Computed values

GGA-PBEsol run on Zn3TeS2 [#24], (001) plane strained biaxially by +3%, remaining dimensions unchanged (remark: doubtful: two programs disagree under PBEsol) finished: ΔE vs. the undeformed cell = 16.37 meV atom⁻¹